First-principles data

Task: estimate the hybrid DFT (HSE06) result for antimony at the tin position (Sb_Sn) in a sheet of ordered Sn0.5Ge0.5Se2 (1 in 4) (remark: doubtful).
Answer: work function 5.55 eV